Simulation summary

| formula | symmetry | system | theory | ¹⁹³Ir isomer shift range δ_max − δ_min over all sites [mm/s] |
|---|---|---|---|---|
| Co4NiIr5 | P2/c | element: Ir | DFT-r2SCAN | 0.26 |